Simulation summary

ordered Zr0.25Ti0.75C [Pm-3m, no. 221] by optB88-vdW -> volume 11.0 Å3/atom
TaRuCu4 [F-43m, no. 216] by MACE-MPA-0 (machine-learned potential) (remark: without LO-TO splitting) -> highest-frequency Γ mode without LO–TO splitting 318 cm-1
HfMnAu4 [P4/mmm, no. 123], under an applied pressure of 16 GPa by hybrid DFT (HSE06) -> N(E) within ~0.2 eV of E_F 0.238 states/eV per atom, degree of spin polarisation around E_F 20.48 %, largest on-site spin moment 4.398 μB
Ag2ScF5 [Immm] by DFT (PBEsol) -> calculated smallest direct gap 1.526 eV